Computed values

1. amorphous SiO2 with 4.1 OH per nm², C atom (in a molecule with no bond to the surface; bonded to 2 H and 2 C) of intact adsorbed (2,4-dimethylpentadienyl)(ethylcyclopentadienyl)ruthenium, coverage 0.69 per nm²: r2SCAN+rVV10 (remark: one small patch, and a learned potential made the glass; the surface is metastable, as it has a lower form) smallest bond length d(C–H) 1.09 angstrom, d_max(C–H) 1.10 angstrom, shortest C–C bond 1.50 angstrom, longest C–C bond 1.52 angstrom, height relative to the topmost heavy atom of the surface before adsorption 0.7 angstrom
2. Ru(0001), with a quarter layer of O in hcp hollows (2×2), C atom (bonded to 3 H and C) of intact adsorbed BuSH, coverage 0.99 per nm²: r2SCAN+rVV10 smallest bond length d(C–H) 1.09 angstrom, d_max(C–H) 1.11 angstrom, C–C bond length 1.52 angstrom, height relative to the topmost heavy atom of the surface before adsorption 2.3 angstrom
3. amorphous Al2O3 with a surface OH density of 7.2 nm⁻², C atom (bonded to 3 H and Si; C-Si 1.85 Å) of intact adsorbed trimethyl(pyrrolidino)silane, surface concentration Γ = 0.90 nm⁻²: r2SCAN+rVV10 (remark: one small patch, and a learned potential made the glass; the surface is metastable, as it has a lower form; a bond of the surface opens) smallest bond length d(C–H) 1.09 angstrom, d_max(C–H) 1.10 angstrom, height relative to the topmost heavy atom of the surface before adsorption 0.3 angstrom
4. 0.5 ML O(3-fold hollow)/Mo(110)-(2×1), C atom (in C6H8Ru; bonded to 2 H and 2 C; one of 2 alike) of reacted (benzene)(1,3-cyclohexadiene)ruthenium (split into C6H8Ru (on Mo and O) and C6H6 (with no bond to the surface)), surface concentration Γ = 0.89 nm⁻²: r2SCAN+rVV10 (remark: other products may be lower) smallest bond length d(C–H) 1.09 angstrom, d_max(C–H) 1.10 angstrom, shortest C–C bond 1.51 angstrom, longest C–C bond 1.54 angstrom, height relative to the topmost heavy atom of the surface before adsorption 3.6 angstrom